| Compound | System | Theory | Remark | Result |
|---|---|---|---|---|
| a 5-layer stack of MoS2 in AbA CaC BcB CbC BcB stacking | sites lettered from the bottom, anions in capitals | optB86b-vdW | not checked against measurements | VBM relative to the vacuum level above -5.472 eV; CBM energy referenced to the top-surface vacuum level -4.524 eV |
| bilayer of WSSe (Se-W-S from the bottom) on MoSSe (S-Mo-Se from the bottom) in AbA BaB stacking | stacking listed bottom to top, anions in uppercase, layers strained to a common in-plane lattice constant | rev-vdW-DF2 | not checked against measurements | VBM relative to the vacuum level above -5.937 eV; CBM energy referenced to the top-surface vacuum level -4.653 eV |
| 4-layer stack of H-MoTe2 in AbA BcB CaC BcB stacking | stacking order: bottom → top, anions: uppercase | r²SCAN+rVV10 | not checked against measurements | valence band maximum at the Γ point with respect to the top-surface vacuum level -4.978 eV; projected weight of the highest-energy valence band state on layer 1 from the bottom 4 %; projected weight of the highest-energy valence band state on layer 2 from the bottom 31 %; projected weight of the highest-energy valence band state on layer 3 from the bottom 52 %; projected weight of the highest-energy valence band state on layer 4 from the bottom 13 %; conduction band minimum at 0.60 of the way along Γ–K relative to the top vacuum level -3.956 eV |
| bilayer of α-In2Se3-type In2S3 (fourfold side down) in AbBcA CaAbC stacking | stacking order: bottom → top, anions: uppercase | HSE06 on r²SCAN+rVV10 geometries | not checked against measurements; a layer's own planes slip at some shifts, so it may keep its form only by symmetry | VBM energy at 0.25 of the Γ→M path referenced to the vacuum level above -7.747 eV; projected weight of the highest-energy valence band state on layer 1 from the bottom 0.00 %; projected weight of the highest-energy valence band state on layer 2 from the bottom 100 %; Γ-point CB edge position vs. top vacuum level -7.338 eV; CBM weight on layer 1 from the bottom 97 %; CBM weight on layer 2 from the bottom 3 % |
| few-layer WSe2 (5 layers, AbA BcB AbA BaB AbA stacking order) | stacking order: bottom → top, anions: uppercase | optB86b-vdW | not checked against measurements | VBM relative to the vacuum level above -5.035 eV; CBM energy referenced to the top-surface vacuum level -3.976 eV |
| an SnS-type monolayer of SnSe | at +2% strain along the armchair axis with the other axis held, relaxed from a polar start | PBEsol with spin-orbit coupling | not checked against measurements | valence band maximum relative to the vacuum above (at 0.80 of the way from Γ to X) -4.258 eV; conduction band minimum at 0.84 of the way along Γ–Y relative to the top vacuum level -3.633 eV |
| stack of MoSe2, WSe2 and WSe2 (bottom to top) in AbA BcB CaC stacking | stacking listed bottom to top, anions in uppercase, layers strained to a common in-plane lattice constant | rev-vdW-DF2 | not checked against measurements | VBM relative to the vacuum level above -5.193 eV; CBM energy referenced to the top-surface vacuum level -4.151 eV |
| antiparallel ZrSe2/GaSe heterobilayer with AbbA BaC stacking (ZrSe2 on top) | stacking listed bottom to top, anions in uppercase, layers strained to a common in-plane lattice constant | optB86b-vdW | not checked against measurements | VBM relative to the vacuum level above -5.718 eV; CBM energy referenced to the top-surface vacuum level -5.309 eV |
| single-layer CuInP2S6 with the CuInP2S6 structure | ε_biaxial = -1%, optimized from a polar input structure, P along +z | LDA | not checked against measurements | VBM relative to the vacuum level above -5.899 eV; CBM energy referenced to the top-surface vacuum level -4.109 eV |
| 4-layer stack of InSe in AbbA BccB CbbC AccA stacking | stacking order: bottom → top, anions: uppercase | r²SCAN+rVV10 | not checked against measurements | VBM relative to the vacuum level above (at 0.11 of the way from Γ to K) -5.734 eV; projected weight of the highest-energy valence band state on layer 1 from the bottom 16 %; projected weight of the highest-energy valence band state on layer 2 from the bottom 34 %; projected weight of the highest-energy valence band state on layer 3 from the bottom 34 %; projected weight of the highest-energy valence band state on layer 4 from the bottom 16 %; Γ-point CB edge position vs. top vacuum level -4.550 eV |
| 4L-MoSe2 (AbA/CaC/AcA/CaC) | stacking order: bottom → top, anions: uppercase | optB86b-vdW | not checked against measurements | VBM relative to the vacuum level above -5.205 eV; CBM energy referenced to the top-surface vacuum level -4.249 eV |
| a bilayer of MoSSe (Se-Mo-S from the bottom) on MoSe2 in AbA BaB stacking | sites lettered from the bottom, anions in capitals, strained to a common lattice | LDA | not checked against measurements | VBM relative to the vacuum level above -6.019 eV; CBM energy referenced to the top-surface vacuum level -4.899 eV |
| a parallel bilayer of WS2 in AbA BcB stacking | sites lettered from the bottom, anions in capitals | optB86b-vdW | not checked against measurements | VBM relative to the vacuum level above -5.552 eV; CBM energy referenced to the top-surface vacuum level -4.103 eV |
| R-type WSi2N4 bilayer with AbBcBbA BcCaCcB stacking | stacking order: bottom → top, anions: uppercase | r²SCAN+rVV10 | not checked against measurements | valence band maximum at the Γ point with respect to the top-surface vacuum level -5.074 eV; projected weight of the highest-energy valence band state on layer 1 from the bottom 92 %; projected weight of the highest-energy valence band state on layer 2 from the bottom 8 %; vacuum-aligned CBM at K (top-side vacuum reference) -2.959 eV; CBM weight on layer 1 from the bottom 0.00 %; CBM weight on layer 2 from the bottom 100 % |
| a bilayer of WSSe (S-W-Se from the bottom) on WSe2 in AbA CbC stacking | sites lettered from the bottom, anions in capitals, strained to a common lattice | r²SCAN+rVV10 | not checked against measurements | K-point valence band edge referenced to the upper vacuum level -4.665 eV; projected weight of the highest-energy valence band state on layer 1 from the bottom 100 %; projected weight of the highest-energy valence band state on layer 2 from the bottom 0.00 %; vacuum-aligned CBM at K (top-side vacuum reference) -3.648 eV; CBM weight on layer 1 from the bottom 0.00 %; CBM weight on layer 2 from the bottom 100 % |
| a bilayer of GaSe-type Ga2SSe (Se-Ga-Ga-S from the bottom) on H-MoTe2 in AbA CaaC stacking | sites lettered from the bottom, anions in capitals, strained to a common lattice | optB86b-vdW | not checked against measurements | VBM relative to the vacuum level above -5.314 eV; CBM energy referenced to the top-surface vacuum level -4.344 eV |
| 4-layer stack of BN in Ab Ba Ab Ba stacking | stacking order: bottom → top, anions: uppercase | HSE06 on r²SCAN+rVV10 geometries | not checked against measurements | VBM relative to the vacuum level above (at 0.93 of the way from Γ to K) -6.613 eV; projected weight of the highest-energy valence band state on layer 1 from the bottom 18 %; projected weight of the highest-energy valence band state on layer 2 from the bottom 32 %; projected weight of the highest-energy valence band state on layer 3 from the bottom 32 %; projected weight of the highest-energy valence band state on layer 4 from the bottom 18 %; CBM energy at the M point referenced to the top-surface vacuum level -1.002 eV |
| a bilayer of H-MoSTe (S-Mo-Te from the bottom) on WSe2 in AbA CbC stacking | sites lettered from the bottom, anions in capitals, strained to a common lattice | r²SCAN+rVV10 | not checked against measurements | valence band maximum at the Γ point with respect to the top-surface vacuum level -3.821 eV; projected weight of the highest-energy valence band state on layer 1 from the bottom 64 %; projected weight of the highest-energy valence band state on layer 2 from the bottom 36 %; conduction band minimum at 0.56 of the way along Γ–K relative to the top vacuum level -3.333 eV; CBM weight on layer 1 from the bottom 2 %; CBM weight on layer 2 from the bottom 98 % |
| antiparallel SnSe2/GaSe heterobilayer with AbbA BaC stacking (SnSe2 on top) | stacking listed bottom to top, anions in uppercase, layers strained to a common in-plane lattice constant | LDA | not checked against measurements | VBM relative to the vacuum level above -5.864 eV; CBM energy referenced to the top-surface vacuum level -5.430 eV |
| AbbA BccB-stacked parallel GaSe bilayer | stacking order: bottom → top, anions: uppercase | rev-vdW-DF2 with spin-orbit coupling | not checked against measurements | VBM relative to the vacuum level above (at 0.14 of the way from Γ to K) -5.657 eV; projected weight of the highest-energy valence band state on layer 1 from the bottom 49 %; projected weight of the highest-energy valence band state on layer 2 from the bottom 51 %; Γ-point CB edge position vs. top vacuum level -4.304 eV; CBM weight on layer 1 from the bottom 50 %; CBM weight on layer 2 from the bottom 50 % |
| a bilayer of H-WSTe (Te-W-S from the bottom) on WSe2 in AbA BcB stacking | sites lettered from the bottom, anions in capitals, strained to a common lattice | LDA | not checked against measurements | VBM relative to the vacuum level above -6.038 eV; CBM energy referenced to the top-surface vacuum level -5.086 eV |
| an antiparallel bilayer of ZrSe2 in AbC AcB stacking | under a vertical pressure of 4 GPa, sites lettered from the bottom, anions in capitals | rev-vdW-DF2 with spin-orbit coupling | not checked against measurements | valence band maximum at the Γ point with respect to the top-surface vacuum level -5.501 eV; projected weight of the highest-energy valence band state on layer 1 from the bottom 68 %; projected weight of the highest-energy valence band state on layer 2 from the bottom 32 %; CBM energy at the M point referenced to the top-surface vacuum level -5.301 eV; CBM weight on layer 1 from the bottom 12 %; CBM weight on layer 2 from the bottom 88 % |
| a stack of MoS2, WS2 and MoS2 (bottom to top) in AbA CaC AcA stacking | sites lettered from the bottom, anions in capitals, strained to a common lattice | HSE06 on r²SCAN+rVV10 geometries | not checked against measurements | valence band maximum at the Γ point with respect to the top-surface vacuum level -5.690 eV; projected weight of the highest-energy valence band state on layer 1 from the bottom 20 %; projected weight of the highest-energy valence band state on layer 2 from the bottom 65 %; projected weight of the highest-energy valence band state on layer 3 from the bottom 15 %; vacuum-aligned CBM at K (top-side vacuum reference) -4.221 eV; CBM weight on layer 1 from the bottom 0.00 % |
| ML GeSe (structure type: SnS) | energy-minimized from a polar starting model | PBEsol with spin-orbit coupling | not checked against measurements | valence band maximum relative to the vacuum above (at 0.80 of the way from Γ to X) -4.308 eV; conduction band minimum at 0.85 of the way along Γ–Y relative to the top vacuum level -3.468 eV |
| a parallel bilayer of PtSe2 in AbC BcA stacking | sites lettered from the bottom, anions in capitals | LDA | not checked against measurements | VBM relative to the vacuum level above -5.346 eV; CBM energy referenced to the top-surface vacuum level -4.746 eV |
| antiparallel bilayer SnSe2 with AbC AcB stacking | under 8 GPa of vertical compressive stress, atomic planes lettered upward, capitals mark anions | r²SCAN+rVV10 | not checked against measurements | VBM relative to the vacuum level above (at 0.39 of the way from Γ to K) -5.989 eV; projected weight of the highest-energy valence band state on layer 1 from the bottom 51 %; projected weight of the highest-energy valence band state on layer 2 from the bottom 49 %; CBM energy at the M point referenced to the top-surface vacuum level -5.243 eV; CBM weight on layer 1 from the bottom 28 %; CBM weight on layer 2 from the bottom 72 % |
| 1L PtSe2 on 1L GaSe with parallel alignment and AbbA-CaB stacking order | stacking listed bottom to top, anions in uppercase, layers strained to a common in-plane lattice constant | r²SCAN+rVV10 | not checked against measurements | VBM relative to the vacuum level above (at 0.21 of the way from Γ to K) -5.722 eV; projected weight of the highest-energy valence band state on layer 1 from the bottom 46 %; projected weight of the highest-energy valence band state on layer 2 from the bottom 55 %; E_CBM − E_vac(top) at 0.48 of the way from Γ to M -4.393 eV; CBM weight on layer 1 from the bottom 5 %; CBM weight on layer 2 from the bottom 95 % |
| ML SnTe (structure type: SnS) | -2% strain in the AC direction, ZZ lattice constant fixed, relaxed from a polar geometry | PBEsol | not checked against measurements; it has no polar well | VBM relative to the vacuum level above -3.778 eV; CBM energy referenced to the top-surface vacuum level -3.462 eV |
| bilayer of α-In2Se3 (fourfold side down) in AbBcA BaAcB stacking | stacking order: bottom → top, anions: uppercase | HSE06 on r²SCAN+rVV10 geometries | not checked against measurements; a layer's own planes slip at some shifts, so it may keep its form only by symmetry | VBM energy at 0.30 of the Γ→M path referenced to the vacuum level above -6.956 eV; projected weight of the highest-energy valence band state on layer 1 from the bottom 0.00 %; projected weight of the highest-energy valence band state on layer 2 from the bottom 100 %; Γ-point CB edge position vs. top vacuum level -6.755 eV; CBM weight on layer 1 from the bottom 94 %; CBM weight on layer 2 from the bottom 6 % |
| ML NbOBr2 (structure type: NbOI2) | +1% equibiaxial strain, relaxation seeded with a polar structure | PBEsol with spin-orbit coupling | not checked against measurements | valence band maximum relative to the vacuum above (at X) -5.606 eV; vacuum-aligned CBM at Y (top-side vacuum reference) -4.769 eV |
| ML NbOCl2 (structure type: NbOI2) | -4% equibiaxial strain, relaxation seeded with a polar structure | HSE06 on r²SCAN+rVV10 geometries | not checked against measurements; it has no polar well | S-point valence band edge referenced to the upper vacuum level -6.758 eV; Γ-point CB edge position vs. top vacuum level -4.928 eV |
| ZrS2 (top)/GaSe (bottom) bilayer with antiparallel alignment and AbbA CbA stacking | stacking listed bottom to top, anions in uppercase, layers strained to a common in-plane lattice constant | optB86b-vdW | not checked against measurements | VBM relative to the vacuum level above -6.004 eV; CBM energy referenced to the top-surface vacuum level -5.399 eV |